Relaxed structures from a DFT study of a neutral Sn atom on In's site in clean InN(10-10)

They can include metastable forms and reference structures, such as a clean host or a free molecule. Learned potentials proposed many of the starting structures, and made any amorphous part.

A slab (H16In79N80Sn, net moment 1 μB), relaxed in r2SCAN+rVV10 with the first 48 atoms held:
176
Lattice="14.1508 0 0 0 11.4112 0 0 0 27.5" pbc="T T F"
H 0 5.147 6
H 3.538 5.147 6
H 7.075 5.147 6
H 10.613 5.147 6
H 0 10.852 6
H 3.538 10.852 6
H 7.075 10.852 6
H 10.613 10.852 6
H 0 2.487 6.701
H 3.538 2.487 6.701
H 7.075 2.487 6.701
H 10.613 2.487 6.701
H 0 8.193 6.701
H 3.538 8.193 6.701
H 7.075 8.193 6.701
H 10.613 8.193 6.701
In 0 0 7.658
In 3.538 0 7.658
In 7.075 0 7.658
In 10.613 0 7.658
N 0 2.165 7.658
N 3.538 2.165 7.658
N 7.075 2.165 7.658
N 10.613 2.165 7.658
In 0 5.706 7.658
In 3.538 5.706 7.658
In 7.075 5.706 7.658
In 10.613 5.706 7.658
N 0 7.87 7.658
N 3.538 7.87 7.658
N 7.075 7.87 7.658
N 10.613 7.87 7.658
In 1.769 2.853 8.68
In 5.307 2.853 8.68
In 8.844 2.853 8.68
In 12.382 2.853 8.68
N 1.769 5.018 8.68
N 5.307 5.018 8.68
N 8.844 5.018 8.68
N 12.382 5.018 8.68
In 1.769 8.558 8.68
In 5.307 8.558 8.68
In 8.844 8.558 8.68
In 12.382 8.558 8.68
N 1.769 10.723 8.68
N 5.307 10.723 8.68
N 8.844 10.723 8.68
N 12.382 10.723 8.68
N 1.768 2.14 10.702
N 5.307 2.141 10.703
N 8.846 2.14 10.702
N 12.382 2.141 10.704
In 1.768 5.672 10.72
In 5.307 5.672 10.72
In 8.845 5.672 10.72
In 12.382 5.671 10.72
N 1.768 7.846 10.702
N 5.307 7.846 10.702
N 8.845 7.846 10.702
N 12.382 7.846 10.702
In 1.768 11.377 10.721
In 5.307 11.378 10.721
In 8.845 11.377 10.721
In 12.382 11.378 10.721
In 0.001 2.83 11.742
In 3.537 2.831 11.737
In 7.077 2.831 11.737
In 10.613 2.83 11.742
In 0 8.537 11.738
In 3.537 8.537 11.736
In 7.076 8.537 11.736
In 10.614 8.537 11.738
N -0.001 4.993 11.753
N 3.537 4.994 11.751
N 7.076 4.994 11.751
N 10.614 4.993 11.753
N 0 10.7 11.756
N 3.537 10.7 11.754
N 7.076 10.7 11.754
N 10.613 10.7 11.756
N 0.003 2.139 13.786
N 3.536 2.138 13.777
N 7.077 2.138 13.777
N 10.611 2.139 13.786
In 3.536 5.677 13.791
In 7.078 5.677 13.791
In 10.616 5.676 13.793
In 14.148 5.676 13.793
N 0 7.844 13.779
N 3.536 7.844 13.778
N 7.077 7.844 13.778
N 10.614 7.844 13.779
In 0 11.384 13.798
In 3.538 11.384 13.795
In 7.076 11.384 13.795
In 10.613 11.384 13.798
In 1.774 2.829 14.806
In 5.307 2.832 14.791
In 8.839 2.829 14.806
In 12.382 2.832 14.8
N 1.766 4.991 14.808
N 5.307 4.994 14.806
N 8.847 4.991 14.808
N 12.382 4.994 14.818
In 1.768 8.541 14.794
In 5.307 8.539 14.79
In 8.845 8.541 14.794
In 12.382 8.537 14.796
N 1.77 10.703 14.82
N 5.307 10.7 14.815
N 8.843 10.703 14.82
N 12.382 10.699 14.818
N 5.307 2.128 16.832
N 1.767 7.84 16.84
N 5.307 7.844 16.839
N 8.846 7.84 16.84
N 12.382 7.837 16.844
N 1.788 2.139 16.861
N 8.825 2.139 16.861
N 12.382 2.135 16.85
In 1.759 5.67 16.859
In 5.307 5.675 16.859
In 8.854 5.67 16.86
In 12.382 5.667 16.876
In 1.773 11.379 16.877
In 5.307 11.372 16.872
In 8.84 11.379 16.877
In 12.382 11.375 16.874
In 0.007 2.845 17.825
In 10.606 2.845 17.825
In 3.57 2.856 17.846
In 7.043 2.856 17.846
In 3.537 8.549 17.821
In 7.077 8.549 17.821
In 0 8.551 17.823
In 10.613 8.551 17.823
N 0 4.999 17.888
N 3.532 5.005 17.854
N 7.081 5.005 17.854
N 10.613 4.999 17.888
N 0.001 10.705 17.884
N 3.54 10.704 17.89
N 7.073 10.704 17.89
N 10.612 10.705 17.884
N 0.008 2.112 19.915
N 3.606 2.14 19.932
N 7.007 2.14 19.932
N 10.605 2.112 19.915
N 0.004 7.818 19.913
N 3.539 7.795 19.908
N 7.074 7.795 19.908
N 10.609 7.818 19.913
In 3.515 5.638 19.965
In 7.098 5.638 19.965
In 0.001 5.661 20.01
In 10.612 5.661 20.01
In 0 11.368 20.004
In 3.545 11.382 20.006
In 7.068 11.382 20.006
In 10.613 11.368 20.004
In 1.787 2.977 20.674
In 8.826 2.977 20.674
In 12.382 2.99 20.673
N 5.307 4.846 20.691
In 1.777 8.7 20.669
In 5.307 8.691 20.655
In 8.836 8.7 20.669
In 12.382 8.697 20.673
N 1.77 5.001 20.941
N 8.843 5.001 20.941
N 12.382 5.012 20.942
N 1.775 10.724 20.933
N 5.307 10.706 20.935
N 8.838 10.724 20.933
N 12.382 10.72 20.941
Sn 5.307 2.86 21.019

A slab (H16In79N80Sn, net moment 0.6 μB), relaxed in r2SCAN+rVV10 with the first 48 atoms held:
176
Lattice="14.1508 0 0 0 11.4112 0 0 0 27.5" pbc="T T F"
H 0 5.147 6
H 3.538 5.147 6
H 7.075 5.147 6
H 10.613 5.147 6
H 0 10.852 6
H 3.538 10.852 6
H 7.075 10.852 6
H 10.613 10.852 6
H 0 2.487 6.701
H 3.538 2.487 6.701
H 7.075 2.487 6.701
H 10.613 2.487 6.701
H 0 8.193 6.701
H 3.538 8.193 6.701
H 7.075 8.193 6.701
H 10.613 8.193 6.701
In 0 0 7.658
In 3.538 0 7.658
In 7.075 0 7.658
In 10.613 0 7.658
N 0 2.165 7.658
N 3.538 2.165 7.658
N 7.075 2.165 7.658
N 10.613 2.165 7.658
In 0 5.706 7.658
In 3.538 5.706 7.658
In 7.075 5.706 7.658
In 10.613 5.706 7.658
N 0 7.87 7.658
N 3.538 7.87 7.658
N 7.075 7.87 7.658
N 10.613 7.87 7.658
In 1.769 2.853 8.68
In 5.307 2.853 8.68
In 8.844 2.853 8.68
In 12.382 2.853 8.68
N 1.769 5.018 8.68
N 5.307 5.018 8.68
N 8.844 5.018 8.68
N 12.382 5.018 8.68
In 1.769 8.558 8.68
In 5.307 8.558 8.68
In 8.844 8.558 8.68
In 12.382 8.558 8.68
N 1.769 10.723 8.68
N 5.307 10.723 8.68
N 8.844 10.723 8.68
N 12.382 10.723 8.68
N 1.768 2.141 10.703
N 5.307 2.141 10.703
N 8.845 2.14 10.703
N 12.382 2.14 10.703
In 1.768 5.672 10.72
In 5.307 5.672 10.72
In 8.845 5.672 10.72
In 12.381 5.672 10.72
N 1.768 7.846 10.703
N 5.307 7.846 10.703
N 8.845 7.846 10.703
N 12.382 7.846 10.703
In 1.768 11.378 10.72
In 5.307 11.378 10.72
In 8.844 11.377 10.721
In 12.382 11.377 10.721
In -0.001 2.831 11.737
In 3.538 2.833 11.735
In 7.077 2.831 11.737
In 10.613 2.831 11.737
In -0.001 8.536 11.737
In 3.538 8.537 11.735
In 7.077 8.536 11.737
In 10.613 8.536 11.738
N 0 4.994 11.757
N 3.538 4.995 11.755
N 7.076 4.994 11.757
N 10.613 4.994 11.757
N 0.001 10.7 11.759
N 3.538 10.7 11.755
N 7.075 10.7 11.759
N 10.613 10.699 11.757
N -0.001 2.139 13.781
N 3.538 2.144 13.78
N 7.077 2.139 13.781
N 10.613 2.139 13.78
In 3.538 5.68 13.793
In 7.079 5.68 13.795
In 10.613 5.678 13.796
In 14.148 5.679 13.795
N 3.538 7.847 13.779
N 7.077 7.847 13.781
N 10.613 7.845 13.781
N 14.149 7.847 13.781
In 3.538 11.39 13.789
In 7.078 11.384 13.796
In 10.613 11.384 13.796
In 14.149 11.384 13.796
In 1.766 2.84 14.789
In 5.309 2.84 14.789
In 8.846 2.834 14.796
In 12.38 2.834 14.796
N 1.769 5.001 14.82
N 5.307 5.001 14.82
N 8.845 4.996 14.822
N 12.382 4.996 14.822
In 1.768 8.538 14.789
In 5.307 8.538 14.79
In 8.846 8.539 14.797
In 12.38 8.539 14.797
N 1.775 10.701 14.823
N 5.301 10.701 14.823
N 8.844 10.701 14.824
N 12.382 10.701 14.824
N 1.766 2.141 16.845
N 5.31 2.141 16.845
N 8.845 2.137 16.849
N 12.381 2.137 16.848
N 8.847 7.843 16.85
N 12.379 7.843 16.85
N 1.771 7.853 16.848
N 5.305 7.853 16.848
In 1.766 5.678 16.871
In 5.309 5.678 16.871
In 8.849 5.673 16.876
In 12.377 5.673 16.876
In 1.749 11.39 16.859
In 5.327 11.39 16.859
In 8.853 11.38 16.876
In 12.373 11.38 16.876
In 10.613 2.848 17.835
In 3.538 2.859 17.802
In 7.081 2.862 17.824
In 14.145 2.862 17.824
In 3.538 8.546 17.822
In 7.081 8.55 17.827
In 10.613 8.556 17.835
In 14.145 8.55 17.827
N 0.001 5.015 17.893
N 3.538 5.005 17.889
N 7.075 5.015 17.893
N 10.613 5.003 17.898
N 0 10.705 17.886
N 3.538 10.737 17.919
N 7.075 10.705 17.886
N 10.613 10.711 17.908
N 3.538 2.058 19.908
N 7.079 2.123 19.913
N 10.613 2.119 19.927
N 14.147 2.123 19.913
N 0.002 7.833 19.931
N 3.538 7.829 19.915
N 7.074 7.833 19.931
N 10.613 7.828 19.926
Sn 3.538 11.379 19.943
In 0 5.669 20.012
In 3.538 5.667 20.002
In 7.076 5.669 20.012
In 10.613 5.672 20.015
In 7.091 11.388 19.98
In 10.613 11.378 20.028
In 14.136 11.388 19.98
In 1.761 2.986 20.688
In 5.315 2.986 20.688
In 8.848 3.003 20.698
In 12.378 3.003 20.699
In 1.768 8.685 20.684
In 5.307 8.685 20.683
In 8.85 8.701 20.705
In 12.376 8.701 20.705
N 1.83 10.745 20.842
N 5.246 10.744 20.842
N 1.777 5.006 20.938
N 5.299 5.007 20.938
N 8.842 5.028 20.955
N 12.385 5.028 20.955
N 8.827 10.73 20.96
N 12.399 10.73 20.96

A slab (H16In79N80Sn, net moment 0.5 μB), relaxed in r2SCAN+rVV10 with the first 48 atoms held:
176
Lattice="14.1508 0 0 0 11.4112 0 0 0 27.5" pbc="T T F"
H 0 5.147 6
H 3.538 5.147 6
H 7.075 5.147 6
H 10.613 5.147 6
H 0 10.852 6
H 3.538 10.852 6
H 7.075 10.852 6
H 10.613 10.852 6
H 0 2.487 6.701
H 3.538 2.487 6.701
H 7.075 2.487 6.701
H 10.613 2.487 6.701
H 0 8.193 6.701
H 3.538 8.193 6.701
H 7.075 8.193 6.701
H 10.613 8.193 6.701
In 0 0 7.658
In 3.538 0 7.658
In 7.075 0 7.658
In 10.613 0 7.658
N 0 2.165 7.658
N 3.538 2.165 7.658
N 7.075 2.165 7.658
N 10.613 2.165 7.658
In 0 5.706 7.658
In 3.538 5.706 7.658
In 7.075 5.706 7.658
In 10.613 5.706 7.658
N 0 7.87 7.658
N 3.538 7.87 7.658
N 7.075 7.87 7.658
N 10.613 7.87 7.658
In 1.769 2.853 8.68
In 5.307 2.853 8.68
In 8.844 2.853 8.68
In 12.382 2.853 8.68
N 1.769 5.018 8.68
N 5.307 5.018 8.68
N 8.844 5.018 8.68
N 12.382 5.018 8.68
In 1.769 8.558 8.68
In 5.307 8.558 8.68
In 8.844 8.558 8.68
In 12.382 8.558 8.68
N 1.769 10.723 8.68
N 5.307 10.723 8.68
N 8.844 10.723 8.68
N 12.382 10.723 8.68
N 1.768 2.141 10.703
N 5.307 2.141 10.703
N 8.844 2.14 10.703
N 12.382 2.14 10.703
In 1.768 5.672 10.72
In 5.307 5.672 10.72
In 8.845 5.671 10.72
In 12.381 5.671 10.72
N 1.768 7.846 10.703
N 5.307 7.846 10.703
N 8.845 7.846 10.703
N 12.382 7.846 10.703
In 1.768 11.378 10.72
In 5.307 11.378 10.72
In 8.844 11.377 10.721
In 12.382 11.377 10.721
In -0.001 2.831 11.737
In 3.538 2.832 11.735
In 7.077 2.831 11.737
In 10.613 2.831 11.737
In -0.001 8.536 11.737
In 3.538 8.536 11.735
In 7.076 8.536 11.737
In 10.613 8.536 11.738
N 0 4.994 11.757
N 3.538 4.995 11.755
N 7.076 4.994 11.757
N 10.613 4.994 11.757
N 0.001 10.7 11.759
N 3.538 10.7 11.755
N 7.075 10.7 11.759
N 10.613 10.699 11.757
N -0.001 2.139 13.781
N 3.538 2.143 13.78
N 7.076 2.139 13.781
N 10.613 2.138 13.78
In 3.538 5.68 13.793
In 7.079 5.679 13.796
In 10.613 5.677 13.796
In 14.148 5.679 13.796
N 3.538 7.846 13.779
N 7.077 7.846 13.781
N 10.613 7.844 13.781
N 14.149 7.846 13.781
In 3.538 11.39 13.79
In 7.077 11.384 13.797
In 10.613 11.384 13.796
In 14.149 11.384 13.796
In 1.766 2.839 14.789
In 5.309 2.839 14.789
In 8.846 2.833 14.796
In 12.38 2.833 14.796
N 1.769 5.001 14.82
N 5.307 5.001 14.82
N 8.845 4.995 14.822
N 12.382 4.995 14.822
In 1.768 8.537 14.789
In 5.307 8.537 14.79
In 8.846 8.539 14.797
In 12.38 8.539 14.797
N 1.775 10.701 14.823
N 5.301 10.701 14.823
N 8.844 10.701 14.824
N 12.382 10.701 14.824
N 1.765 2.141 16.845
N 5.31 2.141 16.845
N 8.845 2.137 16.849
N 12.381 2.137 16.848
N 8.847 7.842 16.85
N 12.379 7.842 16.85
N 1.771 7.853 16.848
N 5.305 7.853 16.848
In 1.766 5.678 16.872
In 5.309 5.678 16.872
In 8.849 5.672 16.876
In 12.377 5.672 16.876
In 1.749 11.39 16.859
In 5.327 11.39 16.859
In 8.853 11.38 16.876
In 12.374 11.379 16.876
In 10.613 2.848 17.835
In 3.538 2.859 17.801
In 7.081 2.862 17.823
In 14.145 2.862 17.824
In 3.537 8.547 17.821
In 14.145 8.55 17.826
In 7.082 8.55 17.826
In 10.613 8.556 17.834
N 0.001 5.015 17.894
N 3.538 5.005 17.89
N 7.074 5.015 17.893
N 10.613 5.003 17.899
N 0.001 10.705 17.886
N 3.537 10.737 17.921
N 7.075 10.705 17.886
N 10.613 10.711 17.909
N 3.538 2.059 19.908
N 7.079 2.123 19.913
N 10.613 2.119 19.928
N 14.147 2.124 19.913
N 0.002 7.834 19.931
N 3.537 7.83 19.915
N 7.074 7.834 19.931
N 10.613 7.828 19.926
Sn 3.538 11.381 19.945
In 0 5.67 20.013
In 3.537 5.668 20.003
In 7.076 5.67 20.012
In 10.613 5.672 20.015
In 7.091 11.389 19.98
In 10.614 11.378 20.028
In 14.135 11.389 19.98
In 1.761 2.987 20.687
In 5.315 2.989 20.687
In 8.848 3.003 20.698
In 12.378 3.005 20.699
In 1.768 8.688 20.681
In 5.307 8.687 20.68
In 8.851 8.702 20.705
In 12.376 8.701 20.705
N 1.83 10.747 20.844
N 5.246 10.746 20.844
N 1.777 5.007 20.939
N 5.299 5.009 20.939
N 8.841 5.029 20.956
N 12.385 5.03 20.956
N 8.827 10.731 20.96
N 12.399 10.73 20.96

A slab (H16In79N80Sn, net moment 0.3 μB), relaxed in r2SCAN+rVV10 with the first 48 atoms held:
176
Lattice="14.1508 0 0 0 11.4112 0 0 0 27.5" pbc="T T F"
H 0 5.147 6
H 3.538 5.147 6
H 7.075 5.147 6
H 10.613 5.147 6
H 0 10.852 6
H 3.538 10.852 6
H 7.075 10.852 6
H 10.613 10.852 6
H 0 2.487 6.701
H 3.538 2.487 6.701
H 7.075 2.487 6.701
H 10.613 2.487 6.701
H 0 8.193 6.701
H 3.538 8.193 6.701
H 7.075 8.193 6.701
H 10.613 8.193 6.701
In 0 0 7.658
In 3.538 0 7.658
In 7.075 0 7.658
In 10.613 0 7.658
N 0 2.165 7.658
N 3.538 2.165 7.658
N 7.075 2.165 7.658
N 10.613 2.165 7.658
In 0 5.706 7.658
In 3.538 5.706 7.658
In 7.075 5.706 7.658
In 10.613 5.706 7.658
N 0 7.87 7.658
N 3.538 7.87 7.658
N 7.075 7.87 7.658
N 10.613 7.87 7.658
In 1.769 2.853 8.68
In 5.307 2.853 8.68
In 8.844 2.853 8.68
In 12.382 2.853 8.68
N 1.769 5.018 8.68
N 5.307 5.018 8.68
N 8.844 5.018 8.68
N 12.382 5.018 8.68
In 1.769 8.558 8.68
In 5.307 8.558 8.68
In 8.844 8.558 8.68
In 12.382 8.558 8.68
N 1.769 10.723 8.68
N 5.307 10.723 8.68
N 8.844 10.723 8.68
N 12.382 10.723 8.68
N 1.768 2.141 10.704
N 5.308 2.141 10.704
N 8.844 2.141 10.705
N 12.383 2.141 10.705
In 1.768 5.673 10.719
In 5.308 5.673 10.719
In 8.845 5.672 10.72
In 12.381 5.672 10.72
N 1.768 7.847 10.703
N 5.307 7.847 10.703
N 8.844 7.846 10.703
N 12.382 7.846 10.703
In 1.768 11.378 10.719
In 5.308 11.378 10.719
In 8.845 11.377 10.72
In 12.381 11.377 10.72
In -0.001 2.831 11.739
In 3.538 2.833 11.731
In 7.076 2.831 11.739
In 10.613 2.832 11.738
In -0.001 8.537 11.737
In 3.538 8.538 11.734
In 7.076 8.537 11.737
In 10.613 8.536 11.739
N 0 4.994 11.757
N 3.538 4.995 11.756
N 7.075 4.994 11.757
N 10.613 4.994 11.758
N 0 10.701 11.755
N 3.538 10.701 11.754
N 7.075 10.701 11.755
N 10.613 10.699 11.755
N 0.004 2.139 13.79
N 3.538 2.138 13.778
N 7.072 2.139 13.79
N 10.613 2.139 13.782
In 3.538 5.689 13.79
In 7.08 5.683 13.794
In 10.613 5.679 13.798
In 14.146 5.683 13.794
N 0.001 7.848 13.782
N 7.074 7.848 13.782
N 10.613 7.845 13.781
N 3.538 7.853 13.78
In 3.538 11.382 13.79
In 7.081 11.381 13.794
In 10.613 11.383 13.795
In 14.146 11.381 13.794
In 1.772 2.843 14.776
In 5.303 2.843 14.776
In 8.847 2.837 14.797
In 12.38 2.837 14.797
N 1.771 4.998 14.817
N 5.304 4.998 14.817
N 8.843 4.997 14.822
N 12.383 4.997 14.822
In 1.768 8.541 14.796
In 5.307 8.541 14.796
In 8.846 8.538 14.799
In 12.38 8.538 14.799
N 1.768 10.709 14.819
N 5.307 10.709 14.819
N 8.845 10.7 14.819
N 12.381 10.7 14.819
N 8.834 2.134 16.846
N 12.393 2.134 16.846
N 1.774 7.837 16.848
N 5.302 7.837 16.848
N 12.384 7.842 16.85
N 1.825 2.162 16.87
N 5.25 2.162 16.87
In 1.753 5.676 16.865
In 5.322 5.676 16.865
In 8.848 5.673 16.879
In 12.378 5.673 16.879
N 8.842 7.842 16.85
In 1.768 11.365 16.87
In 5.308 11.365 16.87
In 8.848 11.373 16.874
In 12.379 11.373 16.874
In 10.613 2.843 17.83
Sn 3.538 2.855 17.816
In 7.083 2.854 17.839
In 14.144 2.854 17.839
In 0 8.553 17.833
In 3.538 8.556 17.829
In 7.075 8.553 17.833
In 10.613 8.552 17.834
N 3.538 4.932 17.872
N 0.004 5.003 17.893
N 7.071 5.003 17.893
N 10.613 4.997 17.892
N 0.004 10.713 17.884
N 3.538 10.711 17.875
N 7.071 10.714 17.884
N 10.613 10.708 17.891
N 3.538 2.151 19.809
N 7.078 2.114 19.913
N 10.613 2.115 19.916
N 14.148 2.114 19.913
N 0.007 7.83 19.923
N 3.538 7.821 19.912
N 7.069 7.83 19.923
N 10.613 7.821 19.921
In 3.538 5.672 20.032
In 7.08 5.676 20.017
In 10.613 5.668 20.014
In 14.146 5.676 20.017
In 3.538 11.378 19.983
In 7.083 11.371 20.008
In 10.613 11.372 20.013
In 14.144 11.371 20.007
In 1.752 2.989 20.694
In 5.324 2.989 20.694
In 8.85 2.993 20.697
In 12.377 2.993 20.697
In 1.772 8.714 20.693
In 5.303 8.714 20.693
In 8.846 8.697 20.698
In 12.38 8.697 20.698
N 1.771 5.01 20.937
N 5.305 5.01 20.937
N 8.843 5.018 20.95
N 12.383 5.018 20.95
N 1.777 10.746 20.932
N 5.299 10.746 20.932
N 8.844 10.723 20.948
N 12.382 10.723 20.948

A slab (H16In79N80Sn, net moment 0.4 μB), relaxed in r2SCAN+rVV10 with the first 48 atoms held:
176
Lattice="14.1508 0 0 0 11.4112 0 0 0 27.5" pbc="T T F"
H 0 5.147 6
H 3.538 5.147 6
H 7.075 5.147 6
H 10.613 5.147 6
H 0 10.852 6
H 3.538 10.852 6
H 7.075 10.852 6
H 10.613 10.852 6
H 0 2.487 6.701
H 3.538 2.487 6.701
H 7.075 2.487 6.701
H 10.613 2.487 6.701
H 0 8.193 6.701
H 3.538 8.193 6.701
H 7.075 8.193 6.701
H 10.613 8.193 6.701
In 0 0 7.658
In 3.538 0 7.658
In 7.075 0 7.658
In 10.613 0 7.658
N 0 2.165 7.658
N 3.538 2.165 7.658
N 7.075 2.165 7.658
N 10.613 2.165 7.658
In 0 5.706 7.658
In 3.538 5.706 7.658
In 7.075 5.706 7.658
In 10.613 5.706 7.658
N 0 7.87 7.658
N 3.538 7.87 7.658
N 7.075 7.87 7.658
N 10.613 7.87 7.658
In 1.769 2.853 8.68
In 5.307 2.853 8.68
In 8.844 2.853 8.68
In 12.382 2.853 8.68
N 1.769 5.018 8.68
N 5.307 5.018 8.68
N 8.844 5.018 8.68
N 12.382 5.018 8.68
In 1.769 8.558 8.68
In 5.307 8.558 8.68
In 8.844 8.558 8.68
In 12.382 8.558 8.68
N 1.769 10.723 8.68
N 5.307 10.723 8.68
N 8.844 10.723 8.68
N 12.382 10.723 8.68
N 1.768 2.141 10.704
N 5.308 2.141 10.704
N 8.844 2.14 10.705
N 12.383 2.14 10.705
In 1.768 5.673 10.72
In 5.308 5.673 10.72
In 8.845 5.672 10.721
In 12.381 5.672 10.721
N 1.768 7.846 10.703
N 5.307 7.846 10.703
N 8.844 7.846 10.703
N 12.382 7.846 10.703
In 1.768 11.377 10.719
In 5.308 11.378 10.719
In 8.845 11.377 10.72
In 12.381 11.377 10.72
In -0.001 2.831 11.739
In 3.538 2.832 11.731
In 7.076 2.83 11.739
In 10.613 2.831 11.738
In -0.001 8.537 11.737
In 3.538 8.537 11.734
In 7.076 8.537 11.737
In 10.613 8.536 11.739
N 0 4.993 11.757
N 3.538 4.995 11.756
N 7.075 4.993 11.757
N 10.613 4.994 11.757
N 0 10.7 11.755
N 3.538 10.701 11.754
N 7.075 10.701 11.755
N 10.613 10.699 11.755
N 0.003 2.138 13.79
N 3.538 2.138 13.778
N 7.072 2.138 13.79
N 10.613 2.138 13.782
In 3.538 5.688 13.79
In 7.08 5.682 13.794
In 10.613 5.679 13.798
In 14.147 5.682 13.794
N 0.001 7.848 13.782
N 7.074 7.848 13.782
N 10.613 7.844 13.781
N 3.538 7.852 13.78
In 3.538 11.381 13.79
In 7.081 11.381 13.794
In 10.613 11.382 13.795
In 14.146 11.381 13.794
In 1.772 2.843 14.776
In 5.304 2.842 14.776
In 8.847 2.836 14.797
In 12.38 2.836 14.797
N 1.771 4.998 14.818
N 5.304 4.998 14.818
N 8.843 4.997 14.822
N 12.383 4.997 14.822
In 1.768 8.541 14.796
In 5.307 8.541 14.796
In 8.846 8.537 14.8
In 12.38 8.537 14.8
N 1.768 10.708 14.819
N 5.307 10.708 14.819
N 8.845 10.699 14.819
N 12.381 10.699 14.819
N 8.834 2.133 16.845
N 12.393 2.133 16.845
N 1.774 7.836 16.848
N 5.302 7.836 16.848
N 1.825 2.161 16.87
N 5.251 2.161 16.87
In 1.753 5.676 16.865
In 5.322 5.676 16.865
In 8.848 5.672 16.878
In 12.378 5.672 16.878
N 8.842 7.841 16.85
N 12.384 7.841 16.85
In 1.768 11.365 16.87
In 5.308 11.365 16.87
In 8.848 11.372 16.873
In 12.379 11.372 16.873
In 10.613 2.842 17.83
Sn 3.538 2.854 17.815
In 7.083 2.854 17.839
In 14.143 2.854 17.839
In 0 8.552 17.834
In 3.538 8.555 17.829
In 7.075 8.552 17.834
In 10.613 8.552 17.834
N 3.538 4.932 17.873
N 0.004 5.003 17.893
N 7.071 5.003 17.893
N 10.613 4.996 17.892
N 0.004 10.713 17.884
N 3.538 10.71 17.875
N 7.071 10.713 17.884
N 10.613 10.707 17.891
N 3.538 2.15 19.809
N 7.079 2.113 19.913
N 10.613 2.114 19.916
N 14.148 2.113 19.913
N 0.007 7.829 19.923
N 3.538 7.82 19.912
N 7.069 7.829 19.923
N 10.613 7.82 19.921
In 3.538 5.672 20.033
In 7.08 5.675 20.017
In 10.613 5.667 20.013
In 14.147 5.675 20.017
In 3.538 11.377 19.982
In 7.083 11.371 20.007
In 10.613 11.371 20.013
In 14.143 11.371 20.007
In 1.752 2.987 20.694
In 5.323 2.988 20.694
In 8.85 2.993 20.698
In 12.377 2.992 20.698
In 1.772 8.715 20.694
In 5.303 8.714 20.693
In 8.846 8.697 20.698
In 12.38 8.697 20.698
N 1.771 5.009 20.938
N 5.304 5.009 20.938
N 8.843 5.018 20.95
N 12.383 5.018 20.95
N 1.777 10.746 20.933
N 5.299 10.746 20.933
N 8.844 10.723 20.949
N 12.382 10.723 20.949
